Calculated properties

Formula, Symmetry, System, Functional, Remark, Result
Ti5NbO12, C2/m, "(110) surface, ending in O over O and 2 Ti", r2SCAN, -, work function 4.19 eV
BaMg₂P₂ (0001) surface, P-3m1, "terminated by half a layer of Ba, with P beneath", r2SCAN+rVV10, "The ionisation energy lies outside the usual range, so it may be wrong", empty surface states below conduction bottom 0.74 eV; tensile surface stress averaged over directions 0.1 N/m
ZnHf(SO4)3, R3c, "(11-20) surface, ending in 4 O over S and S", r2SCAN, -, surface energy 0.73 J/m²
In, I4/mmm, Cu as a dilute alloying solute, r2SCAN, it replaces In, heat of solution from its element 0.77 eV; heat of solution at saturation 1.01 eV; change of volume -17.6 Å³ per solute atom
LaZn₁₃, Fm-3c, "neutral missing zinc atom, site 8b at 0 0 0, Zn-rich", r2SCAN, -, unrelaxed formation energy -0.02 eV
1T-HfS2, P-3m1, V on Hf's site, r2SCAN+rVV10 with HSE06 band edges, -, transition level above valence band (+1/0) 0.24 eV; transition level below conduction band (+1/0) 1.62 eV; transition level above valence band (0/-1) 0.74 eV; transition level below conduction band (0/-1) 1.11 eV; transition level above valence band (-1/-2) 1.62 eV; transition level below conduction band (-1/-2) 0.24 eV
ordered Mg₀.₇₅Cd₀.₂₅Te, P-43m, lithium substituting for cadmium, r2SCAN+rVV10 with HSE06 band edges, further charges may be stable, zero phonon line (electron capture at charge 0) 2.17 eV; relaxation energy (electron capture at charge 0) 0.56 eV; mean phonon energy (electron capture at charge 0) 23 meV; lower bound on the Huang Rhys factor (electron capture at charge 0) 24.9; classical barrier to nonradiative capture (electron capture at charge 0) 1.14 eV; emission peak if radiative (electron capture at charge 0) 1.60 eV
GaLa₃Se₇Zn, P6₃, zirconium substituting for lanthanum, r2SCAN+rVV10 with HSE06 band edges, further charges may be stable, emission width at 300 K (hole capture at charge 0) 0.28 eV
BaO₆SrTi₂ (1 0 0) surface, I4mm, "terminated by half a layer of O, with BaSrTi₂O₂ beneath, from the bulk band edges", r2SCAN, -, ionization potential 6.22 eV
monoclinic HfO2, P21/c, Ba on Hf's site next to interstitial F, HSE06, Ba_Hf–F_i can rearrange into a lower defect; the host may rearrange around Ba_Hf(0); the host may rearrange around F_i(0); F_i can rearrange into a lower defect, binding energy (positive if they attract) (Ba_Hf(0) + F_i(0) → Ba_Hf–F_i(0)) 1.49 eV
C₇H₇NO₆Sr, P-1, "missing oxygen atom, site 2i at 0.35 0.85 0.47, in equilibrium with the phases into which the crystal would decompose", r2SCAN+rVV10 with HSE06 band edges, -, formation energy with Fermi level at valence band top (charge +2) -3.13 eV; formation energy with Fermi level at valence band top (charge +1) -0.34 eV; formation energy with Fermi level at valence band top (charge 0) 1.07 eV
wurtzite AlN, -, beryllium substituting for aluminum complexed with carbon substituting for nitrogen, r2SCAN, -, binding energy (positive if they attract) (Be_Al(0) + C_N(0) → Be_Al–C_N(0)) 1.02 eV; binding energy (positive if they attract) (Be_Al(-1) + C_N(0) → Be_Al–C_N(-1)) 0.36 eV; binding energy (positive if they attract) (Be_Al(-1) + C_N(-1) → Be_Al–C_N(-2)) -0.82 eV